* ZrS₂, 2D slab: PBE lowest optical-branch frequency at the BZ center (negative for an imaginary mode) 144.8 cm-1
* blue gold (AuIn₂): LDA lowest optical-branch frequency at the BZ center (negative for an imaginary mode) 120.6 cm-1